Calculated properties

ordered Cd0.2Zn0.8S0.4Se0.6 (R3m), (11-20) surface, film thickness 4.0 Å by DFT-LDA (remark: doubtful: it includes the strain energy of another functional's geometry) => surface energy 0.4 J/m²
NiPt2Pd3Ge3 (Pm), Zn(Pt) (4-fold site), on 1 of 8 sublattice sites by r2SCAN+SOC => electronic density of states near the Fermi level (within about 0.4 eV) 0.207 states/eV per atom
ordered In0.5Ga0.5S0.75Te0.25 (P3m1), neutral Te(S) (site 3 of 3), relative to the pure elements, supercell of 32 atoms by DFT-LDA (remark: doubtful: it includes the strain energy of another functional's geometry) => E_form 0.5 eV
Ca8Sr4Ba (C2/m), (001) surface, film thickness 16.4 Å by r²SCAN => surface energy 0.5 J/m²
AlHf3N (Cmcm) by r²SCAN => Debye temperature ΘD from the average sound velocity 395.1 K
LaYCu2O4 (P-3m1), (11-20) surface, 7.3 Å film by HSE => ionisation energy 4.8 eV
CuCaO2 (P4/mmm), S(O), on 1 of 16 sublattice sites by r2SCAN+D4 => electronic density of states near the Fermi level (within about 0.4 eV) 0.180 states/eV per atom
Rb2NiS2 (Immm), (010) surface, 10.7 Å film by HSE => calculated min. direct gap 1.540 eV
L12 Ni3Ge, Pd(Ge), on 1 of 8 sublattice sites by GGA-PBEsol => energy of substitution 2.2 eV
IrGe2 (Fm-3m) by v2-sregTM => electronic density of states near the Fermi level (within about 0.2 eV) 0.419 states/eV per atom, average Fermi velocity 7.099 10⁵ m/s
Ga6Pt4Ca (P-6m2), Ag(Pt) (10-fold site), on 1 of 12 sublattice sites by r²SCAN => electronic density of states near the Fermi level (within about 0.4 eV) 0.335 states/eV per atom
BiSn3LiTe5 (R3m), (11-20) surface, film thickness 8.8 Å by r²SCAN => electron affinity 3.9 eV
HfFeGe (I4/mmm), (100) surface, 5.6 Å film by GGA-PBEsol => surface energy 2.3 J/m²
SnCuPdSc (F-43m), (110) surface, film thickness 6.8 Å by MVS => electron work function 4.2 eV
CoCaSb2, (101)-oriented slab, thickness: approx. 8 Å, indexing: ordered cell, substitution: Bi for outermost Sb by GGA-PBEsol => net magnetic moment μ 0.0 μB per atom
Ag3PTe2S2 (Pc) by r²SCAN => mean nearest-neighbour distance of S 2.051 Å, mean nearest-neighbour distance of Te 2.502 Å
Sn6Co4Ca (I-42m) by r²SCAN => formation energy per atom -0.1 eV per atom
CoCrTi2 (Fm-3m), neutral Ti(Co), supercell of 32 atoms by GGA-PBEsol => net magnetic moment of the simulation cell (spin only) 0.001 μB, highest spin moment of any atom 0.000 μB
ordered Cs0.5Rb0.5SbS2 (C2), (100) surface, film thickness 19.7 Å by HSE => nearest-neighbor distance averaged over all atoms 2.651 Å, distance between the top and bottom atomic planes of the slab 18.68 Å, min. internuclear distance 2.395 Å
Cr3V13 (Amm2), neutral antisite vanadium on the Cr sublattice (next to 1 Cr and 7 V), supercell of 32 atoms by r2SCAN+rVV10 => electronic density of states near the Fermi level (within about 0.4 eV) 1.355 states/eV per atom
Ti8N4O (P-4m2), neutral Vac(N) (site 1 of 3), relative to the pure elements, supercell of 26 atoms by GGA-PBEsol => E_form 3.8 eV
ordered MnBr0.25Cl0.25I2.5 (Imm2) by vdW-DF2 (remark: doubtful: it includes the strain energy of another functional's geometry) => energy of mixing ΔE_mix (reference states: Mn2ClI5 and Mn2BrI5, both in space group Amm2) -0.206 meV/atom
VIn2AlO6 (R3), Mn substituting for V, 1 in 4 by r²SCAN => energy of substitution 1.6 eV
SnZn3CdO6 (R3m), neutral Sn(Zn) (site 2 of 3), supercell of 33 atoms by ωB97X => calculated largest Eg near the Fermi energy 4.818 eV, calculated energy separation between the highest filled and lowest empty states 4.818 eV